DFT results

HSE06@PBE predicts that a sheet of InI has an ionization energy of 5.28 eV.
AM05 predicts that a sheet of Hf2Pt2Se3S5 (+1.5% biaxial strain in its plane) has an ionization energy of 5.75 eV.
PBE0@PBE predicts that a sheet of Hf2Se3S (+0.8% uniaxial strain along a shortest lattice vector) has an ionization energy of 6.40 eV.
HSE06@PBE gives a free-standing 2D crystal of PbBi$_2$Te$_4$ an ionization energy of 5.53 eV.